Simulation summary

When RuGe [No. 221] is calculated with LAK, the volume is 14.2 Å³/atom. We ran DFT (r2SCAN) on LaPdZnGe2 [No. 119] and found that its phonon-limited resistivity at 300 K is 28.2 μΩ cm. We ran DFT (r2SCAN) on NbV2Zn3 [C2/m] and found that its density is 7.623 g/cm³, its mean distance to the nearest neighbour is 2.635 Å, its lattice constant a is 8.812 Å, its lattice constant b is 3.769 Å, its lattice constant c is 5.496 Å and its β of the conventional cell is 111.1 °. We ran PET-OMat-S (machine-learned potential) on La2Sc4In3Ga3 [No. 139] and found that its volume is 23.4 Å³/atom. When SbGaO3 [No. 54] is calculated with MACE-MPA-0+D3(BJ) (machine-learned potential), the highest zone-centre vibration of the computed cell is 706.6 cm⁻¹. When ordered Mg0.8Zn0.2S [No. 166] is calculated with DFT (PBEsol), the formation energy is -1.30 eV/atom. We ran r2SCAN+D4 on AgAl2O3I [No. 8] (remark: doubtful: it includes the strain energy of another functional's geometry) and found that its formation energy is -2.12 eV/atom. When Mo2AuC [No. 194] (on the lattice of Nb2AuC) is calculated with DFT-LDA, the density of states within about 0.2 eV of the Fermi level is 0.672 states/eV per atom. We ran hybrid DFT (HSE06) on D019 Zr3Al and found that its theoretical band gap is 0.00 eV. Experiment gives Zr3Al (Pm-3m) a band gap of 0 eV (a metal, no gap). We ran N12 on ordered Si1.5Ge0.5C [No. 119] (-3% biaxial strain in the (100) plane) and found that its volume is 12.4 Å³/atom. We ran hybrid DFT (HSE06) on InAgSSe [R-3m] and found that its theoretical smallest direct gap is 0.838 eV and its hole mass (harmonic mean over directions) is 0.545 m_e. When In3Al2AsSb4 [No. 160] (at 1.5 GPa) is calculated with hybrid DFT (HSE06), the theoretical smallest direct gap is 0.420 eV. When tricalcium dinitride (Ca3N2) [No. 164] (+1.2% biaxial strain in the (10-10) plane) is calculated with TPSSh, the theoretical smallest direct gap is 2.455 eV, the energy relative to the unstrained cell is 0.563 meV/atom and the mean in-plane stress, positive in tension is 0.567 GPa. Experiment gives unstrained Ca3N2 (α, anti-bixbyite, Ia-3) a band gap of 1.55 eV. When Co8RhPt [No. 83] is calculated with PBEsol+SOC (remark: doubtful: it includes the strain energy of another functional's geometry), the energy of mixing from Co4Pt and Co4Rh in the I4/m structure is 1.354 meV/atom. When Zn3SeTe2 [No. 119] is calculated with DFT (PBEsol), the elastic Debye temperature is 237.0 K. When LaAl2Si2 [P-3m1] (+2% biaxial strain in the (0001) plane) is calculated with DFT (r2SCAN), the theoretical band gap is 0.00 eV.